DFT results

crystal & space group & system & method & cell volume per atom [Å³ per atom] \\
\hline
MgLaCu$_2$ & Fm-3m & - & r2SCAN & 20.3 \\
La2RuCuC & P4/mmm & - & HISS & 21.7 \\
ZnSiAs$_2$ & R3m & -2% biaxial strain in the (11-20) plane & r2SCAN & 21.3 \\
ZrTiCl$_4$F$_2$ & I4/mmm & - & PBEsol & 24.1 \\